Simulation summary

## (111) surface of germanium with every outermost atom terminated by a single hydrogen atom, etch step (*Ge)GeF3 + H2O(g) → *GeH + GeF3(OH)(g) (H2O breaking the last Ge-Ge back bond), 1.25 nm² supercell
r2SCAN+rVV10 results
outward dipole moment of the cell at the TS relative to the unreacted surface: 0.37 e Å
Hirshfeld partial charge on the reacting oxygen in the transition state: -0.20 e
Hirshfeld partial charge on the reacting hydrogen in the transition state: 0.04 e
change in supercell dipole along the outward surface normal, from the pre-reaction surface to the post-reaction surface free of gaseous products: 0.60 e Å